First-principles data

Calculations on CuPt-ordered InP0.5As0.5 (-2% (0001) biaxial strain) with DFT (PBEsol) (remark: without LO-TO splitting) yield a maximum zone-center phonon frequency (no LO-TO splitting) of 311 cm-1.
With r²SCAN+D3(BJ), we obtain for trigonal WZrS3Se [P3m1, No. 156] (+2.4% biaxial strain in (0001), no Poisson relaxation) an average nearest-neighbour interatomic distance of 2.533 Å, a shortest center-to-vertex distance in the Se coordination polyhedron of 2.582 Å and a maximum first-shell bond length around selenium of 2.582 Å.
Calculations on orthorhombic SnSrHfTiO6 [Pmm2, No. 25] with PW91 yield an atomic volume of 13.7 A^3/atom.
Calculations on orthorhombic molybdenum boride (Mo5B6) [Cmmm, No. 65] (+1.5% (001) biaxial strain) with DFT (PBEsol) yield an atomic volume of 9.9 A^3/atom.
Calculations on orthorhombic ordered PbZr0.5Ti0.5O3 [Pmm2, No. 25] with HSEsol yield a calculated energy band gap of 3.36 eV.
With PBE+U, we obtain for cubic manganese cobalt chromium oxide (MnCoCr4O8) [F-43m, No. 216] an atomic volume of 11.1 A^3/atom.
Calculations on willemite-II Si3N4 [I-43d] (-1% biaxial strain in the (111) plane) with DFT (PBE) yield a strain energy E_s of 3.829 meV/atom and a mean in-plane stress (negative in compression) of -6.146 GPa.
Calculations on rhombohedral ordered RuGe0.25Si0.75 [R3, No. 146] with DFT (LDA) yield an atomic volume of 13.0 A^3/atom.
With DFT (LDA), we obtain for cubic Cu-Co-Sn compound Cu2CoSn [Fm-3m, No. 225] a magnetic moment per atom of 0.20 μB/atom.
With r²SCAN+D3(BJ)-ATM, we obtain for trigonal WSiGe [P3212, No. 153] (-1.5% uniaxial strain parallel to [0001]) an atomic volume of 14.0 A^3/atom.
Calculations on orthorhombic lutetium nickel germanide (LuNiGe3) [Cmmm, No. 65] with DFT (PBE) yield a magnetic moment per atom of 0.00 μB/atom.
With GW (G₀W₀@PBE), we obtain for cubic sodium hydride (NaH) [Fm-3m, No. 225] a calculated energy band gap of 6.12 eV.